Crystal  Symmetry  Case  Functional  Remark  Result
oxygen vacancy (V_O) in amorphous indium gallium zinc oxide with In:Ga:Zn = 2:1:1  -  averaged across samples  HSE06 + transition-state theory with r2SCAN prefactors  a learned potential made the glass; not checked against measurements  activation energy of the defect's diffusivity at charge +2, 100 to 400 °C 1.28 eV
the transition state of the gas-phase silylation WCl5 + SiH4 → W(SiH3)Cl4 + HCl  -  doublet path  ωB97X-D3(BJ)  -  bond-breaking W···Cl distance 2.68 angstrom; Mayer bond order of the scissile tungsten–chlorine bond 0.48; bond-breaking H···Si distance 1.89 angstrom; Mayer bond order of the scissile hydrogen–silicon bond 0.21; W···Si separation in the nascent bond 2.66 angstrom; Mayer's bond order for the nascent tungsten-silicon bond 0.75
Al(CH3CH(CH2)CH3)2Cp adsorbed on Al-terminated γ-TiAl(110)  -  -  rev-vdW-DF2  this method missed its lab check; some starts fell apart, so it may be short-lived  energy of formation from gaseous Al(CH3CH(CH2)CH3)2Cp -0.89 eV; formation energy (reference species: Al(s), CH4(g), H2(g)) 10.00 eV
decomposition of adsorbed Al(CH3)2Cl to adsorbed Al(CH3)2 and adsorbed Cl on aluminum-terminated θ-CuAl2(001) with 10.9 preadsorbed nitrogen atoms per square nanometer  -  in-plane cell area 1.46 nm²  harmonic transition-state theory on r2SCAN+rVV10//rev-vdW-DF2  the same calculation in rev-vdW-DF2 missed its lab check on clean surfaces' barriers; the surface itself rearranges; may include a further rebuilding of the surface  log10 of the forward rate coefficient in s⁻¹ at 200 °C 3.0; log10 of the forward rate coefficient in s⁻¹ at 300 °C 4.8; log10 of the forward rate coefficient in s⁻¹ at 400 °C 6.1; log10 kb (s⁻¹ per site, unit coverages) at 300 °C 12.3
monoclinic HfO2  P21/c, no. 14  point defect Cd_Hf, charge -2, atom: Hf with 7 O at 1.95 to 2.30 Å, 3.9 Å from the defect  r2SCAN ΔSCF  such values missed their lab check, which had only other elements; the frozen core may make Hf's shifts 10 to 20% too large  change in hafnium 4f binding energy from its perfect-crystal value -0.58 eV; initial-state Hf 4f binding-energy shift with respect to the pristine crystal -0.58 eV; ΔEB(Hf 4f) due to final-state effects (vs. the pristine host) 0.00 eV
4H-SiC  P63mc, no. 186  Li_i diffusion, path: the lowest for long-range travel within one plane, charge +1  PBEsol  a rival form or path lies close; not checked against measurements  migration volume (positive if pressure raises the barrier) 1.6 Å^3; strain derivative of the migration barrier for biaxial strain in the (001) plane (tensile positive) -16 meV/%; minimum strain derivative of the migration barrier over orientations, uniaxial stress along [100] (tensile strain positive) -44 meV/%; largest (most positive) strain coefficient of the migration energy among orientations, under uniaxial tension along [100] 13 meV/%
gaseous Al(SiH3)  -  name: (silyl)aluminium  ωB97M-V//ωB97X-D3(BJ)  -  GS spin multiplicity 1
isolated neutral Sc–Bi atom pair  -  lowest state found, E(AB) − E(A) − E(B)  scalar-relativistic CCSD(T)  not checked against measurements  pair potential V(r) at r = 1 Å 202.8 eV
Ru  P63/mmc, no. 194  freestanding 1.07 nm (0001) film, 5 atomic planes, ordered array of 7.9 N adatoms per nm² on the upper surface, at 300 K, current flow in the [11-20] direction  PBEsol on rescaled r2SCAN geometries  not checked against measurements  width-normalized ballistic conductance 17.3 G₀/nm; ballistic conductance per unit area 1.26 ×10¹⁵ S/m²; per-area ballistic conductance ratio (G/A)/(G/A)_bulk 0.857; conductivity relative to bulk at the same constant relaxation time 0.574; ballistic conductance normalised by that of the bare film for the same transport direction 0.697
amorphous In-Zn oxide (In:Zn = 1:3)  -  In atom (bonded to 6 O at 2.10 to 2.57 Å), defect-free, quenched sample 1  LAK on r2SCAN geometries  such values missed their lab check, which had only other elements; a learned potential made the glass  ¹¹⁵In NMR quadrupolar coupling parameter C_Q 245 MHz
beta-Ga2O3  C2/m, no. 12  point defect Ce_Ga, 4i Wyckoff site, 6 O neighbours, mean distance 2.00 Å  DD-RSH-CAM  less sure for a partly filled d or f shell; the host's gap may be too wide; not checked against measurements  E(+1/0) - E_VBM 4.37 eV; E_CBM - E(+1/0) 1.38 eV
Σ11 (77-1)/(-5-57)[1-10] asymmetric tilt grain boundary in diamond-cubic Ge  -  -  HSE06  from thin grains and few k-points, so it can be tenths of an eV off; a lower structure may exist; may depend on the cell's size  computed band gap 0.70 eV; highest occupied level relative to the bulk VBM -0.18 eV; lowest empty level relative to the bulk CBM -0.17 eV
the reaction Ni(Me-amd)2* → Ni(CH3NC(CH3)NCH2)(Me-amd)* + H* on Al/Ni-terminated NiAl(110)  -  Me-amd: N,N'-dimethylacetamidinate  harmonic transition-state theory on optB88-vdW//rev-vdW-DF2  the same calculation in rev-vdW-DF2 missed its lab check on barriers  log10 of the forward rate coefficient in s⁻¹ at 200 °C 0.3; log10 of the forward rate coefficient in s⁻¹ at 300 °C 2.3; log10 of the forward rate coefficient in s⁻¹ at 400 °C 3.8; log10 kb (s⁻¹ per site, unit coverages) at 300 °C 6.4; log10 of the reactive sticking coefficient at 300 °C 0.0
one Ti atom adsorbed on 2% biaxially tensile-strained free-standing pristine monolayer 1H-MoS2  -  adsorption site, 81-atom periodic sheet  r2SCAN+rVV10  -  absolute HOMO level on the vacuum scale, atom side -4.25 eV; bottom empty electronic level, measured from the vacuum level on the side where the atom sits -4.13 eV
Si on Ti's site in a stack of monoclinic HfO2(010) between TiN(001) electrodes with 3.7 more O per nm²  -  in the electrode's outer plane at interface 1, at a site bonded to 5 N + 1 O, 9.4×10¹³ per cm²  PBEsol  one site in one model; not checked against measurements  defect formation energy at the Fermi level of the electrode, relative to Si and hcp Ti 2.92 eV
the gas-phase dissociative ionization e⁻ + Ga(OH2) → Ga + H2O⁺ + 2 e⁻  -  -  r2SCAN-D4//ωB97X-D3(BJ)  not checked against measurements  thermochemical threshold Eth(0 K) 12.59 eV
amorphous Si3N4 with 4.3 NH2 and 4.3 NH per nm²  -  reaction N-H* + SiMe2Cl2 → N-SiMe2Cl* + HCl (SiMe2Cl2 = dichlorodimethylsilane), 1.16 nm² cell, gas at 10 Pa  transition-state theory on optB88-vdW//r2SCAN+rVV10  not checked against measurements; its edge-sharing tetrahedra may be unusually reactive; one patch of a glass that a learned potential made; other bonds change too; the adsorbed by-product has given its proton to another atom; the slab has a lower form  Arrhenius activation energy for desorption of the gaseous product at 250 °C 0.87 eV; log10(k_des/s⁻¹) of the gaseous product at 250 °C 7.6
the reaction Rh(cyclo[CH2CHCHCHCHCH])(EtCp)* → Rh(EtCp)* + cyclo[CH2CHCHCHCHCH]* on Rh(211)  -  -  optB88-vdW//rev-vdW-DF2  the same calculation in rev-vdW-DF2 missed its lab check; a bond is so stretched that an adsorbate may be little more than its pieces  activation barrier relative to the adsorbed reactant 0.25 eV
reaction RuF(OH)(g) + e⁻ → RuF⁻(g) + OH(g)  -  -  CCSD(T)//ωB97X-D3(BJ)  not checked against measurements  thermochemical threshold Eth(0 K) 2.70 eV
wurtzite ZnO  -  point defect N_i, net spin moment: 0 μB for charge +3, 1 μB for charge +2  HSE06  the same atoms are lower as another defect; one charge is never the lowest (negative U); such energies were too low in their lab check  vertical emission energy for radiative electron capture at charge state +3 0.32 eV; vertical photoionization energy for hole emission from charge state +3 2.22 eV
gas-phase dissociative ionization e⁻ + AgCp → Ag⁺ + Cp + 2 e⁻  -  -  ωB97M-V//ωB97X-D3(BJ)  not checked against measurements  thermochemical threshold Eth(0 K) 8.83 eV
hydroxylated α-Al2O3(0001) slab bearing 15.3 bridging OH per square nanometer of surface  -  band of the O-H stretch of OH bonded to two Al (the higher in wavenumber of 2 such; 3 modes per cell) at the reacting site after the step O-H* + O-HfCl3* → (O)2HfCl2* + HCl (earlier: HfCl4 binds at O-H and loses Cl as HCl), in-plane cell area of 1.4 nm²  r2SCAN+rVV10  the product may have lower forms  average bond length for the stretching mode 0.959 angstrom; Cartesian harmonic force constant k coupling the two atoms along their bond 50.6 eV/Å²
AlN(0001) with NH3 adsorbed on a quarter of the first-layer Al atoms and NH2 on all the others  -  surface N atom (bonded to 3 H and Al; donating an H bond to Cl, donating 2 H bonds to N; 0.1 Å below the adsorbate-free surface's top heavy atom) beside reacted HCl (split into Cl (with no bond to the surface) and H (on N)), coverage 1.00 × 10¹⁴ cm⁻²  r2SCAN ΔSCF on r2SCAN+rVV10 geometries  its lab check passed, but had no case like this; the slab has an unscreened polarization field; the slab's own field lowers the top's lines by roughly 0.55 eV against the substrate's; other products may be lower  N 1s XPS peak position on a binding-energy scale zeroed at the adsorbate-free surface's vacuum level and calibrated with one measured line 402.96 eV; EB(N 1s) − EB(substrate N 1s) 2.26 eV; N 1s CLS in the initial-state approximation, relative to the substrate peak 1.17 eV
gas-phase reaction SiH3(OEt) → SiH3 + OEt  -  -  ωB97M-V//PBE0-D3(BJ)  not checked against measurements  bond dissociation enthalpy at 298 K 457.7 kJ/mol; Gibbs energy change on reaction at 298 K and 1 bar 407 kJ/mol; Gibbs energy change on reaction at 500 K and 1 bar 370 kJ/mol; Gibbs energy change on reaction at 700 K and 1 bar 334 kJ/mol
Si(001)/Si2N2O interface  -  Si dangling bond (backed by three Si, a centre of the Pb family) near the interface, 0.8 Å into the Si from interface 1, total charge 0, reaction: Si• + H2 → Si-H + H  r2SCAN+rVV10  one path at one site in one model; the released atom ends up bonded, not free; an end point may not be fully relaxed; the path dips below its start; the same calculation in HSE06 missed its lab check  initial-state energy on the reaction path, measured from the bare neutral dangling bond and isolated H2 0.28 eV
single Mg dopant replacing a host atom 3.7 Å under the Cu(110) surface  -  -  rev-vdW-DF2  this method missed its lab check on pure metals  Mg_Cu defect formation energy with chemical potentials from solid Mg and solid Cu -0.08 eV
Al3Ir  P63/mmc  Al-Ir divacancy  RPBE  not checked against measurements; the crystal distorts easily, so it may depend on the cell; may not be converged with the cell's size  pairing energy (Al vacancy and Ir vacancy, energy released on pairing) 0.48 eV
an isolated pair of neutral Si and Xe atoms  -  lowest electronic state found, spin-unrestricted  scalar-relativistic r2SCAN  -  ⟨S^2⟩ at 2 Å separation 2.02; ⟨S^2⟩ at 2.2 Å separation 2.02; ⟨S^2⟩ at 2.4 Å separation 2.02; ⟨S^2⟩ at 2.6 Å separation 2.02; ⟨S^2⟩ at 2.8 Å separation 2.01
the gas-phase reaction SbF3 → SbF2 + F  -  -  a collision-limit estimate on PBE0-D3(BJ)  not checked against measurements  log10(k∞,max/s⁻¹) at 200 °C -34.7; log10(k∞,max/s⁻¹) at 300 °C -25.7; log10(k∞,max/s⁻¹) at 400 °C -19.3
isolated Rh adatom on Ir(100)  -  -  transition-state theory on RPBE with r2SCAN+rVV10's prefactor  the same calculation in r2SCAN+rVV10 missed its lab check on barriers; the prefactor is assumed, and may be tenfold off  adatom-surface atom exchange rate per path at 25 °C 6.6e-05 s⁻¹; adatom-surface atom exchange rate per path at 100 °C 0.15 s⁻¹; adatom-surface atom exchange rate per path at 250 °C 940 s⁻¹; adatom-surface atom exchange rate per path at 400 °C 120000 s⁻¹
clean W(110)  -  reaction Mo(C6H6)2 → Mo(C6H6)* + C6H6* at a full inhibitor layer of acetic acid (bound by AcOH → C2H3O2* + ½ H2; 7.4 per nm²), less one molecule per cell,, cell footprint 1.48 nm², gas pressure set to 10 Pa  transition-state theory on rev-vdW-DF2//r2SCAN+rVV10  not checked against measurements; a lower path may exist; a surface atom is drawn up, over an unknown barrier; from a constrained structure, not a true saddle; the inhibitors move aside, over an unknown barrier; with estimated vibrations  lg(k/s⁻¹) for the reaction starting from the adsorbed state, 250 °C -70.9
amorphous SiO2 surface with an OH density of 4.1 nm⁻²  -  reaction Ru(chd)(CO)3 → Ru(chd)(CO)2* + CO (Ru(chd)(CO)3 = tricarbonyl(1,3-cyclohexadiene)ruthenium) at a full inhibitor layer of trimethoxy(propyl)silane (bound by Si(nPr)(OMe)3 + H* → SiC5H13O2* + CH4O; 2.8 per nm²), less one molecule per cell,, cell footprint 1.45 nm², gas pressure set to 10 Pa  transition-state theory on rev-vdW-DF2//r2SCAN+rVV10  not checked against measurements; an unconfirmed saddle; one patch of a glass that a learned potential made; the slab has a lower form; with estimated vibrations  activation energy of the reaction from the adsorbed state, from the local Arrhenius slope at 250 °C 1.65 eV; lg(k/s⁻¹) for the reaction starting from the adsorbed state, 250 °C -3.3; log10 of the rate constant of the reverse reaction in s⁻¹ at 250 °C 10.9; log10 of the reaction probability per surface collision at 250 °C -16.1